Calculated properties

With r2SCAN ΔSCF on r2SCAN+rVV10 geometries, we obtain for a C atom (in a molecule with no bond to the surface; bonded to N and 3 C; one of 2 alike) of intact adsorbed Mo(NtBu)2(NMe2)2 on α-cristobalite SiO2(101) with 4.9 single silanols per nm² (coverage 0.61 per nm²) (remark: not checked against measurements) a core-level C 1s binding-energy shift (relative to C bonded to N and 3 C in gaseous Mo(NtBu)2(NMe2)2) of 0.54 eV, an initial-state part of the C 1s shift (relative to C bonded to N and 3 C in gaseous Mo(NtBu)2(NMe2)2) of 1.06 eV and a final-state (screening) part of the C 1s shift (relative to C bonded to N and 3 C in gaseous Mo(NtBu)2(NMe2)2) of -0.52 eV.